Simulation summary

formula & theory & remark & result \\
\hline
Zr3Au on AlGaAs2(001) & r²SCAN with HSE06 band edges & this method failed its lab check & Schottky barrier Φn 0.69 eV; Schottky barrier Φp 1.05 eV \\
C2 BaTi2O5(10-1) on Pm-3m KMgF3(110) & r²SCAN+rVV10 with HSE06 band edges & - & valence band offset Ev(BaTi2O5) − Ev(KMgF3) 3.35 eV; conduction band offset Ec(BaTi2O5) − Ec(KMgF3) -2.88 eV \\